Computed values

formula, symmetry, functional, magnetic moment [μ_B/atom]
MoCoPt2, No. 63, PBEsol+SOC, 0.24
Ni2Cu3, No. 166, TM, 0.09